Computed values

formula; system; functional; remark; bond dissociation energy at 0 K [eV]
the gas-phase dissociation BOI → BI + O; -; CCSD(T)//ωB97X-D3(BJ); not checked against measurements; 8.37
the gas-phase dissociation SH(NEt2) → SH + NEt2; -; r2SCAN-D4//ωB97X-D3(BJ); not checked against measurements; 2.24
gas-phase dissociation Si(vinyl)4 → Si(vinyl)3 + C2H3; -; ωB97M-V//ωB97X-D3(BJ); not checked against measurements; 4.16
PtBr(CO) + Br channel of gas-phase PtBr2(CO) dissociation; -; ωB97M-V//ωB97X-D3(BJ); "not checked against measurements; includes a large, rough spin-orbit shift"; 1.92
gas-phase dissociation InMe2Cl → InMeCl + CH3; -; PBE0-D3(BJ)//ωB97X-D3(BJ); not checked against measurements; 2.56
Zn(OH) + F channel of gas-phase ZnF(OH) dissociation; -; r2SCAN-D4//ωB97X-D3(BJ); not checked against measurements; 5.21
Cr(OH) → Cr + OH (gas phase); -; ωB97M-V//ωB97X-D3(BJ); not checked against measurements; 3.65
the gas-phase dissociation Pd(CO)2 → Pd(CO) + CO; -; CCSD(T)//ωB97X-D3(BJ); not checked against measurements; 1.42
gas-phase dissociation Mo(CO)2(PMe3) → Mo(CO)(PMe3) + CO; -; ωB97M-V//ωB97X-D3(BJ); "not checked against measurements; far from the other functionals"; 2.37
the gas-phase dissociation SnOBr → SnBr + O; -; PBE0-D3(BJ)//ωB97X-D3(BJ); not checked against measurements; 3.33
loss of NH3 from TiCl4(NH3) to give TiCl4 in the gas phase; -; B2GP-PLYP-D3(BJ)//ωB97X-D3(BJ); not checked against measurements; 0.65
the gas-phase dissociation W(OH)3 → W(OH)2 + OH; -; B2GP-PLYP-D3(BJ)//ωB97X-D3(BJ); "not checked against measurements; a ground state's spin is unsure"; 4.20
gas-phase dissociation Co(EtCp)2 → Co(EtCp) + EtCp; -; B2GP-PLYP-D3(BJ)//ωB97X-D3(BJ); not checked against measurements; 3.83
gas-phase dissociation tBuCHO → (CH3)2CCHO + CH3; parent molecule: 2,2-dimethylpropanal; B2GP-PLYP-D3(BJ)//ωB97X-D3(BJ); not checked against measurements; 3.10
the gas-phase dissociation AsO2H → AsO2 + H; -; r2SCAN-D4//ωB97X-D3(BJ); not checked against measurements; 2.29
the gas-phase dissociation HfCl2(NMe2) → HfCl2 + NMe2; -; ωB97M-V//ωB97X-D3(BJ); not checked against measurements; 3.94
the gas-phase dissociation PbOF2 → PbOF + F; -; B2GP-PLYP-D3(BJ)//ωB97X-D3(BJ); not checked against measurements; 2.18
the gas-phase dissociation ZrCl4(OMe2) → ZrCl3(OMe2) + Cl; -; ωB97M-V//ωB97X-D3(BJ); not checked against measurements; 4.68
gas-phase dissociation Rh(OMe) → Rh + OCH3; -; PBE0-D3(BJ)//ωB97X-D3(BJ); "not checked against measurements; a ground state's spin is unsure; an atom's spin-orbit lowering may be too small"; 2.38
CuCl + F channel of gas-phase CuFCl dissociation; -; B2GP-PLYP-D3(BJ)//ωB97X-D3(BJ); not checked against measurements; 2.84
SiHF2 + H channel of gas-phase SiH2F2 dissociation; -; PBE0-D3(BJ)//ωB97X-D3(BJ); not checked against measurements; 3.86
gas-phase dissociation CH2=CF → CF + CH2; parent molecule: 1-fluorovinyl radical; B2GP-PLYP-D3(BJ)//ωB97X-D3(BJ); not checked against measurements; 5.30
the gas-phase dissociation iPrOH → CH3CHOH + CH3; parent molecule: isopropanol; CCSD(T)//ωB97X-D3(BJ); not checked against measurements; 3.67
the gas-phase dissociation Se(SMe)2 → Se(SMe) + SMe; -; r2SCAN-D4//ωB97X-D3(BJ); not checked against measurements; 2.02